Formula; Space group; Case; Functional; Remark; Result
Si_Hf in an amorphous-HfO2 stack between TiN(001) electrodes carrying 5.2×10¹⁴ additional O per cm²; -; 3.1 Å from the electrode's outer plane at interface 1, in the amorphous HfO2, at a site bonded to 1 N + 7 O, 8.6×10¹³ per cm²; r2SCAN meta-GGA; "one site in one model; the defect moves or rebonds away from this site; only its sign was checked against measurements"; electron barrier shift (positive for an increase in effective work function) -0.15 eV
the aqueous oxidation of the In-Sb bond of In(OH)2(H2O)-SbH2 (a cluster model of InSb) by Br2; -; 3 further explicit waters, etchant at 1 mol/L; ωB97M-V/SMD//B3LYP-D4; "this method missed its lab check; includes the metal's uptake of water; the metal may hold too few waters"; "ΔG of the reactant complex vs. separated reactants (25 °C) 27.2 kJ/mol; ΔG(separated reactants → product complex) at 25 °C -276.1 kJ/mol"
the aqueous cleavage of the Si-Si bond of Si(OH)F2-SiH3 (a cluster model of silicon) by HF2⁻; -; 3 further explicit waters, etchant at 1 mol/L, associative path; DLPNO-CCSD(T)/CBS//B3LYP-D4 plus ωB97M-V/SMD solvation; "this method missed its lab check; in ωB97M-V/SMD it lies below a neighboring minimum, so is no barrier from that side"; "relative Gibbs energy of TS4 (hydrogen transfer, 25 °C, separated reactants taken as zero) 34.2 kJ/mol; G(TS5) − G(separated reactants) at 25 °C for the step with 2 H transfers 32.6 kJ/mol"
amorphous phase of In-Ga-Zn-O with 1:2:1 cation stoichiometry; -; "Zn atom (neighbours O at 1.89, 1.95 and 1.97 Å; nearest metal Ga at 2.85 Å; 1.75 Å from the defect) at an O vacancy (charge +1; the missing O was bonded to 2 Ga and 1 Zn; nearest metals Zn at 1.8 Å, Ga at 1.8 Å, Ga at 2.9 Å, Ga at 3.2 Å and Ga at 3.2 Å)"; LAK on r²SCAN geometries; "a learned potential made the glass; this form is never the stable one in HSE06"; "local s spin magnetization inside the PAW sphere 0.018 electrons; l = 1 projected spin population in the atom's PAW augmentation sphere 0.035 electrons; d-projected spin population within the atomic PAW sphere 0.019 electrons"
electron-impact dissociative attachment of CoF3 gas forming CoF2 and F⁻; -; -; PBE0-D3(BJ)//ωB97X-D3(BJ); not checked against measurements; thermodynamic threshold energy at 0 K -0.22 eV
V_O near the interface of an amorphous Al2O3 layer on bixbyite In2O3(001); -; 5.2 Å into the amorphous Al2O3 from interface 1, at a site bonded to 3 Al, Fermi level at the VBM of bixbyite In2O3, against O2 molecules; r2SCAN meta-GGA; "one site in one model; a nearby site is lower; a lower state of another sort isn't counted; not converged with the cell's size; a lower structure may be missing; not checked against measurements"; formation energy of the +2 charge state 2.41 eV
reaction between neutral C2H4N4 and the [Cu(H2O)4]⁺ cation in water that yields [Cu(C2H4N4)(H2O)2]⁺ and releases 2 H2O; -; ligand, in any protonation state: 3-amino-1,2,4-triazole; ωB97M-V/SMD//B3LYP-D4 with 12 explicit outer waters plus a DLPNO-CCSD(T) correction found without them; "the same calculation in ωB97M-V/SMD missed its lab check; the method's mean absolute error on like measurements is 2.3 log units; a structure keeps a stray imaginary mode"; log K for binding at 25 °C 8.4
low-density a-InGaZnO4 (ρ = 5.24 g/cm³); -; "In atom (bonded to 5 O; 3.66 Å from the defect) at interstitial H (charge +1; as a hydroxyl; nearest metals Ga at 2.4 Å, Zn at 2.5 Å, Ga at 2.7 Å, Ga at 3.4 Å and Zn at 3.5 Å)"; r2SCAN meta-GGA; "such values missed their lab check, which had only other elements; a learned potential made the glass"; "¹¹⁵In quadrupolar coupling constant C_Q -381 MHz; quadrupole asymmetry parameter η 0.62"
self-standing CeO2(100) film of 6 cationic layers derived from the bulk Fm-3m fluorite structure; -; 4 H2O(ads) per side per cell, cell area 29 Å²; HSE06 on r²SCAN+rVV10 geometries; the same calculation in r2SCAN+rVV10 missed its lab check; "surface energy (mean of both faces, relative to the crystal and free H2O at 0 K) -0.54 J m⁻²; reaction energy per H2O taken up by the bare film (negative if exothermic) -0.951 eV"
the reaction Ni(EtCp)* → Ni(cyclo[C(CHCH3)CHCHCHCH])* + H* on Si-terminated NiSi2(111); -; -; harmonic transition-state theory on RPBE//rev-vdW-DF2; -; "200 °C forward rate constant, log10(k/s⁻¹) 4.9; 300 °C forward rate constant, log10(k/s⁻¹) 6.4; 400 °C forward rate constant, log10(k/s⁻¹) 7.5"
cubic O3Y2; -; Ta_Y center, at the 24d position, 6 × O at ⟨d⟩ = 2.28 Å; HSE06 hybrid DFT; -; "minimum Ta–O interatomic distance in charge state +2 1.98 Å; off-center distance of the Ta dopant, charge state +2 0.03 Å; minimum Ta–O interatomic distance in charge state +1 2.01 Å; off-center distance of the Ta dopant, charge state +1 0.04 Å; minimum Ta–O interatomic distance in charge state 0 1.97 Å; off-center distance of the Ta dopant, charge state 0 0.54 Å"
Si(111) capped by a monolayer of H, one on each topmost Si; -; etch step H(g) → H (on its neighbour Si), with none of the surface's bonds parted (the first reaction of H• near the Si-Si back bond of (*Si)3SiH), cell area 1.15 nm²; HSE06-D3(BJ)//r²SCAN+rVV10 with a ωB97M-V cluster correction; not checked against measurements; product energy with respect to the separated reactants -0.23 eV
isolated system of one neutral fluorine atom and one neutral tellurium atom; -; b = 0 trajectory on the lowest electronic state found, as a function of relative translational energy; scalar-relativistic Hartree-Fock; not checked against measurements; "classical turning point at 1 eV 1.558 Å; classical turning point at 3 eV 1.486 Å; classical turning point at 10 eV 1.347 Å; classical turning point at 30 eV 1.174 Å; classical turning point at 100 eV 0.951 Å; classical turning point at 300 eV 0.713 Å"
aqueous Ge(OH)2F-OGe(OH)3 + HCl reaction (Ge–O cleavage, GeO2 cluster model); -; with 3 extra water molecules treated explicitly, 1 mol L⁻¹ preassembled etchant, via an associative pathway; PBE0-D3(BJ)/SMD//B3LYP-D4; this method missed its lab check; "ΔG of the reactant complex vs. separated reactants (25 °C) 3.4 kJ/mol; Gibbs energy of activation Δ‡G for TS1 measured from the isolated reactants (formation of the Ge-Cl bond, 25 °C) 9.7 kJ/mol; ΔG for forming the first intermediate, an adduct, from the separate reactants at 25 °C 0.7 kJ/mol; relative free energy of the second transition structure (H transfer) at 25 °C, with the sum of the isolated reactants set to zero 12.4 kJ/mol; Gibbs free energy change from the separated reactants to the second intermediate, an adduct, at 25 °C 11.9 kJ/mol; TS3 free energy vs. free reactants (Ge-O bond rupture, 25 °C) 28.8 kJ/mol"
free-standing (-101) slab of monoclinic (P21/c) ZrO2 with 8 cation layers; -; 5 H2O(ads) per side per cell, cell area 35 Å²; one-shot HSE06 on r²SCAN+rVV10 orbitals and geometries; "not checked against measurements; some molecules are loosely bound and turn easily; sensitive to the arrangement of H; the k-mesh can miss a band edge"; electron affinity (EA) based on the bulk conduction band edge, averaged over the top and bottom surfaces 1.66 eV
aqueous conversion of [YF4(H2O)3]⁻ (distorted capped trigonal prismatic, singlet) to [YF4(H2O)2]⁻ (octahedral, singlet); -; H₂O(l) used to balance the equation; PBE0-D3(BJ)/SMD//B3LYP-D4 with no outer waters; not checked against measurements; change in standard Gibbs free energy at 25 °C -19.6 kJ/mol
reaction Sc(acac)2* → Sc(acac)* + acac* on Al/Sc-terminated Al3Sc(111); -; acac: acetylacetonate; harmonic transition-state theory on RPBE//rev-vdW-DF2; an earlier saddle may be higher; "200 °C forward rate constant, log10(k/s⁻¹) 13.0; 300 °C forward rate constant, log10(k/s⁻¹) 13.1; 400 °C forward rate constant, log10(k/s⁻¹) 13.1; log10 of the reverse reaction rate per site in s⁻¹ at unit coverages and 300 °C 9.1"
the gas-phase dissociative ionization e⁻ + InF(OH) → InF⁺ + OH + 2 e⁻; -; -; ωB97M-V//ωB97X-D3(BJ); not checked against measurements; thermodynamic threshold energy at 0 K 11.49 eV
Os; P63/mmc; slip by 1/3[-12-10] on (10-10), under 2% tensile biaxial strain in the plane; LDA on r²SCAN geometries; "not checked against measurements; the true top may lie between two points"; γ_usf, relaxed parallel as well as perpendicular to the slip plane 1632 mJ/m²
amorphous HfO2 with 6.7 OH per nm²; -; reaction WF6 → WF5* + F*, 1.19 nm² cell; rev-vdW-DF2//r²SCAN+rVV10; "r2SCAN+rVV10 missed its lab check on barriers; a higher saddle may lie on the way; one patch of a glass that a learned potential made; other bonds change too"; E_TS − E(separated reactants) -1.30 eV
bare Mo(110); -; ordered monolayer of the thiol C6H5F9S (R-SH → RS* + ½ H2, R = 1H,1H,2H,2H-perfluorohexyl), 2.38 molecules per nm², 1 per cell; optB88-vdW on rev-vdW-DF2 geometries; "this kind of calculation missed its lab check; such changes were mostly too negative; noisy by about 0.05 eV"; coating-induced work function change -0.76 eV
Al(CH3)2Cl2* + RuCl3* → Ru(CH3)Cl3* + Al(CH3)Cl2* on RuAl(100) (Al termination); -; -; optB88-vdW//rev-vdW-DF2; "the same calculation in rev-vdW-DF2 missed its lab check; a bond is so stretched that an adsorbate may be little more than its pieces; the barrier may be far too high, as the path may not begin at the reactant's lowest pose; only an estimate, as no saddle converged"; activation barrier with respect to the separately adsorbed reactants 0.98 eV
(0001) surface of β-Si3N4 bearing 6.0 NH2 and 6.0 NH per square nanometer; -; loss peak (mostly the scissor of NH2 bonded to Si) in the infrared difference spectrum (after less before, reacting groups only, field normal to the surface, 20 cm-1 line width) of the step N-H* + SiMe2(NMe2)2 → N-SiMe(NMe2)2* + CH4, simulation cell of 1.5 nm²; r²SCAN+rVV10; "such values missed their lab check in r2SCAN+rVV10; the product may have lower forms"; harmonic frequency 1530 cm-1
gas-phase dissociative ionization e⁻ + SiMe2(OEt)2 → SiMe2(OEt) + OEt⁺ (rearranged) + 2 e⁻; -; -; r²SCAN-D4//ωB97X-D3(BJ); not checked against measurements; thermodynamic threshold energy at 0 K 11.26 eV